When N on O's site in amorphous In-Ga oxide (In:Ga = 1:1) (at an O site originally bonded to Ga at 2.02 Å, In at 2.09 Å, In at 2.17 Å, In at 2.33 Å) is calculated with DD-PBE0 (remark: a learned potential made the glass; not checked against measurements, and a related check on crystals missed; a single hole may be bound too weakly; one site in one model), the donor ionization energy (+/0) is 1.62 eV, the (0/−) level's depth below the conduction band minimum is 2.13 eV, the (+/0) level relative to the valence band maximum is 2.15 eV and the acceptor ionization energy (0/−) is 1.64 eV. When an ordered monolayer of the phosphonic acid C12H27O3P (R-PO(OH)2 → RPO3H* + H*, R = dodecyl, H* on a surface anion) on bare α-Al2O3(0001) slab is calculated with rev-vdW-DF2 (remark: not checked against measurements; a small difference, which magnifies errors; at one density or more, protons moved, so the layer isn't quite the equation's product; at one density or more, includes a rearrangement of the surface), the reaction energy per additional molecule as coverage goes from 2.56 to 3.41 nm⁻² (negative if favourable) is -2.8 eV and the reaction energy per additional molecule as coverage goes from 3.41 to 5.11 nm⁻² (negative if favourable) is -3.7 eV.